Calculations on Cu₂CdGeS₂Se₂ (space group Fmm2) (-1.2% biaxial strain parallel to (001)) with PET-OMAD-S (machine-learned potential) yield a total energy per atom referenced to zero strain of 1.404 meV per atom and a mean in-plane stress σ∥ (positive = tensile) of -0.910 GPa. Calculations on KSbS₂ (space group C2/c) (ε_[010] = -0.75%, uniaxial) with PBEsol yield a total energy per atom referenced to zero strain of 0.066 meV per atom and an axial stress under uniaxial loading (tensile positive) of -0.102 GPa. Calculations on zinc orthosilicate-III (+3% [001]/[010] shear strain) with N12 yield a total energy per atom referenced to zero strain of 1.654 meV per atom and a shear stress τ of 1.333 GPa. Calculations on Mg₂ZnO₃ (space group P-6m2) ((0001) in-plane biaxial strain of +2%, no out-of-plane cell relaxation) with PET-OMAD-S (machine-learned potential) yield a total energy per atom referenced to zero strain of 8.161 meV per atom and a mean in-plane stress σ∥ (positive = tensile) of 5.560 GPa. With PBEsol, we obtain for ordered CuAlSe₀.₅S₁.₅ (space group C2) (ε_[010] = +2%, uniaxial) a total energy per atom referenced to zero strain of 1.434 meV per atom and an axial stress under uniaxial loading (tensile positive) of 1.247 GPa. Calculations on ordered Mg₀.₅Zn₀.₅O (space group P-4m2) (-4.5% biaxial strain parallel to (001)) with LDA yield a total energy per atom referenced to zero strain of 15.84 meV per atom and a mean in-plane stress σ∥ (positive = tensile) of -5.396 GPa. Calculations on Rb₂Cu₂HfS₄ (space group C222) (ε_[001] = +1.5%, uniaxial) with r2SCAN+SOC yield a total energy per atom referenced to zero strain of 1.145 meV per atom and an axial stress under uniaxial loading (tensile positive) of 1.005 GPa. With PET-OMat-S (machine-learned potential), we obtain for Zn₃S₂Se (space group I-4m2) (-1.5% biaxial strain parallel to (100)) a total energy per atom referenced to zero strain of 3.807 meV per atom and a mean in-plane stress σ∥ (positive = tensile) of -1.933 GPa. With MACE-MPA-0 (machine-learned potential), we obtain for tetragonal germanium(IV) oxide (+4.5% [001]/[100] shear strain) a total energy per atom referenced to zero strain of 8.474 meV per atom and a shear stress τ of 6.169 GPa. Calculations on ordered Ga₀.₂₅Al₀.₇₅N (space group R-3m) (ε_[1-100] = -0.75%, uniaxial) with PET-OMat-S (machine-learned potential) yield a total energy per atom referenced to zero strain of 0.704 meV per atom and an axial stress under uniaxial loading (tensile positive) of -3.476 GPa. Calculations on CsVS₂ (space group C2/c) (ε_[010] = -3%, uniaxial) with SevenNet-l3i5 (machine-learned potential) yield a total energy per atom referenced to zero strain of 1.292 meV per atom and an axial stress under uniaxial loading (tensile positive) of -0.443 GPa. Calculations on Sr2TaNO3 (space group Cmcm) (-3.6% biaxial strain in the (010) plane) with PBEsol (remark: doubtful: two programs disagree under PBEsol) yield a total energy per atom referenced to zero strain of 33.21 meV per atom. Calculations on AlBN₂ (space group P3m1) (+6.75% [11-20]/[1-100] shear strain) with BLYP yield a total energy per atom referenced to zero strain of 6.503 meV per atom and a shear stress τ of -8.959 GPa. With r2SCAN, we obtain for ordered Ba₀.₅Ca₀.₅AgAs (space group P-3m1) (+2% biaxial strain parallel to (11-20)) a total energy per atom referenced to zero strain of 6.205 meV per atom and a mean in-plane stress σ∥ (positive = tensile) of 1.917 GPa. Calculations on chalcopyrite CuBSe₂ (-3% biaxial strain parallel to (100)) with PBEsol yield a total energy per atom referenced to zero strain of 14.20 meV per atom and a mean in-plane stress σ∥ (positive = tensile) of -4.666 GPa. With LDA, we obtain for Li₂PbGeS₃Se (space group Cm) (-1% biaxial strain parallel to (010)) a total energy per atom referenced to zero strain of 1.095 meV per atom and a mean in-plane stress σ∥ (positive = tensile) of -0.865 GPa.